DFT results

| compound | space group | case | theory | AIMD crystal volume at 1300 K [Å3/atom] |
|---|---|---|---|---|
| Al2TiO5 | P2/m | temperature: 1300, phases: crystal | r²SCAN | 10.60 |